Simulation summary

Formula  System  Functional  Remark  Average bulk-based EA of the two surfaces [eV]
M-phase (P21/c) HfO2 (100) film with 6 layers of metal ions and vacuum on both sides  εxx = εyy = +1.5%, clean slab  r2SCAN+rVV10  not checked against measurements; the k-mesh can miss a band edge  3.48
antipolar Pbca ZrO2 (100) slab in vacuum (6 cation layers)  indices for (a, b, c) = (10.1, 5.3, 5.1) Å, 1 H2O(ads) per 27 Å² on each side  one-shot HSE06 on r2SCAN+rVV10 orbitals and geometries  not checked against measurements; sensitive to the arrangement of H; the k-mesh can miss a band edge  2.21